Simulation summary

| crystal | space group | case | method | remark | result |
|---|---|---|---|---|---|
| MnIr5 | Cmmm | - | DFT-r2SCAN | - | mass density 20.04 g/cm3; average nearest-neighbor distance 2.705 Å; unit-cell edge length a 3.827 Å; b-axis length 11.51 Å; c 3.825 Å; average Mn-site bond length (12 nearest neighbors) 2.708 Å |
| orthorhombic Zn2HgS2Te | Imm2, #44 | - | DFT-r2SCAN | - | mass density 5.949 g/cm3; average nearest-neighbor distance 2.447 Å; unit-cell edge length a 4.064 Å; b-axis length 4.124 Å; c 17.43 Å; average Hg-site bond length (4 nearest neighbors) 2.678 Å |
| cubic FeAlSr2O6 | Fm-3m, #225 | - | DFT-r2SCAN | not the ground state | mass density 5.481 g/cm3; average nearest-neighbor distance 2.026 Å; unit-cell edge length a 7.542 Å; average distance from Fe to its 6 nearest neighbors 1.860 Å; average distance from Al to its 6 nearest neighbors 1.911 Å |
| orthorhombic GaMoO4 | Cmmm, #65 | - | DFT-r2SCAN | - | mass density 6.099 g/cm3; average nearest-neighbor distance 1.932 Å; unit-cell edge length a 6.437 Å; b-axis length 6.710 Å; c 2.896 Å; average Ga-site bond length (6 nearest neighbors) 1.963 Å |
| orthorhombic ZrTaCN | Pmm2, #25 | - | DFT-r2SCAN | - | mass density 10.70 g/cm3; average nearest-neighbor distance 2.240 Å; unit-cell edge length a 3.141 Å; b-axis length 5.431 Å; c 5.424 Å; average Ta-site bond length (6 nearest neighbors) 2.227 Å |
| WSe3 | Pbcm | - | DFT-r2SCAN | - | mass density 4.183 g/cm3; average nearest-neighbor distance 2.282 Å; unit-cell edge length a 6.740 Å; b-axis length 12.65 Å; d_avg (Se site to first-shell neighbours) 2.313 Å |
| rhombohedral Hg7S4Te3 | R3m, #160 | - | DFT-r2SCAN | - | mass density 7.604 g/cm3; average nearest-neighbor distance 2.653 Å; unit-cell edge length a 4.384 Å; c 75.38 Å; average Hg-site bond length (4 nearest neighbors) 2.694 Å |
| trigonal HgBe3S3Se | P3m1, #156 | - | DFT-HSE06 | - | mass density 4.779 g/cm3; average nearest-neighbor distance 2.173 Å; unit-cell edge length a 3.625 Å; c 12.30 Å; average Hg-site bond length (4 nearest neighbors) 2.489 Å |
| orthorhombic W3S8O | Cmmm, #65 | - | DFT-r2SCAN | - | mass density 4.336 g/cm3; average nearest-neighbor distance 2.269 Å; unit-cell edge length a 9.101 Å; b-axis length 15.68 Å; c 4.422 Å; average distance from O to its 2 nearest neighbors 2.211 Å |
| tetragonal CdAuCs2I | P4/nmm, #129 | external pressure of 8 GPa | DFT-PBEsol | - | mass density 7.871 g/cm3; average nearest-neighbor distance 3.154 Å; min. Au–1NN distance 2.768 Å; maximum distance from Au to its first-shell neighbors 2.768 Å; volume strain εV -33.98 % |
| cubic KRbBr2 | Fm-3m, #225 | - | DFT-HSE06 | - | mass density 3.443 g/cm3; average nearest-neighbor distance 3.545 Å; unit-cell edge length a 8.186 Å; average Br-site bond length (8 nearest neighbors) 3.545 Å |
| RbVSe2 | I-4m2 | - | DFT-PBEsol | - | mass density 4.462 g/cm3; average nearest-neighbor distance 2.676 Å; unit-cell edge length a 4.000 Å; c 13.69 Å; average V-site bond length (4 nearest neighbors) 2.392 Å |
| monoclinic Pt2Ni2Ti | C2/m, #12 | - | DFT-r2SCAN | - | mass density 13.80 g/cm3; average nearest-neighbor distance 2.599 Å; unit-cell edge length a 8.403 Å; b-axis length 3.777 Å; c 5.947 Å; β (conventional cell) 134.9 deg |
| NiAl4Ga | P4/mmm | - | DFT-r2SCAN | - | mass density 3.990 g/cm3; average nearest-neighbor distance 2.463 Å; unit-cell edge length a 4.047 Å; c 6.006 Å; average Ga-site bond length (8 nearest neighbors) 2.613 Å |
| trigonal Ca2H2O2ClBr | P3m1, #156 | - | DFT-HSE06 | - | mass density 2.823 g/cm3; average nearest-neighbor distance 1.762 Å; unit-cell edge length a 3.900 Å; c 10.25 Å; average Ca-site bond length (3 nearest neighbors) 2.345 Å |
| hexagonal Al3N2As | P6_3mc, #186 | - | DFT-r2SCAN | - | mass density 3.682 g/cm3; average nearest-neighbor distance 1.978 Å; unit-cell edge length a 3.370 Å; c 16.86 Å; d_avg (Al site to first-shell neighbours) 1.978 Å |
| trigonal HfSeS | P3m1, #156 | 1/1 superlattice | r2SCAN+D3(BJ) | - | mass density 6.785 g/cm3; average nearest-neighbor distance 2.577 Å; unit-cell edge length a 3.681 Å; c 6.037 Å; average distance from S to its 3 nearest neighbors 2.535 Å; average distance from Se to its 3 nearest neighbors 2.662 Å |
| rhombohedral CSi4 | R-3m, #166 | - | DFT-r2SCAN | - | mass density 2.584 g/cm3; average nearest-neighbor distance 2.085 Å; unit-cell edge length a 3.527 Å; c 44.49 Å; average C-site bond length (4 nearest neighbors) 2.061 Å |
| trigonal Ga3In3Sb4As2 | P3m1, #156 | - | DFT-r2SCAN | - | mass density 5.516 g/cm3; average nearest-neighbor distance 2.659 Å; unit-cell edge length a 4.368 Å; c 21.69 Å; average Sb-site bond length (4 nearest neighbors) 2.713 Å |
| Sc6Ga2N | Fm-3m | - | DFT-r2SCAN | - | mass density 4.140 g/cm3; average nearest-neighbor distance 2.376 Å; unit-cell edge length a 8.789 Å; average N-site bond length (6 nearest neighbors) 2.167 Å |
| Pt4Rh6LiAu | I4/mmm | - | DFT-PBEsol | - | mass density 15.64 g/cm3; average nearest-neighbor distance 2.702 Å; unit-cell edge length a 3.834 Å; c 23.13 Å; average Rh-site bond length (12 nearest neighbors) 2.716 Å |
| trigonal Ba3O2Se | P-3m1, #164 | - | DFT-HSE06 | - | mass density 5.695 g/cm3; average nearest-neighbor distance 2.889 Å; unit-cell edge length a 4.134 Å; c 10.30 Å; average Se-site bond length (6 nearest neighbors) 3.183 Å |
| orthorhombic ZnNb2Ti3 | Cmmm, #65 | - | DFT-r2SCAN | - | mass density 6.553 g/cm3; average nearest-neighbor distance 2.726 Å; unit-cell edge length a 4.567 Å; b-axis length 13.03 Å; c 3.362 Å; average Nb-site bond length (14 nearest neighbors) 2.979 Å |
| rhombohedral Ti2SnSe6 | R-3, #148 | - | r2SCAN+D3(BJ) | - | mass density 5.388 g/cm3; average nearest-neighbor distance 2.576 Å; unit-cell edge length a 6.346 Å; c 18.24 Å; average distance from Ti to its 6 nearest neighbors 2.571 Å |